{"compound": "SnTe", "space_group": "Fmmm, no. 69", "method": "rVV10", "remark": "doubtful: it relaxed to a cell whose proportions differ from the given one's by over 8%", "computed band gap [eV]": 0.00, "measured": "SnTe (phase not stated): band gap = 0.3 eV (8e+20 carriers per cm³, 4.2 K, p-type, tunnelling)"}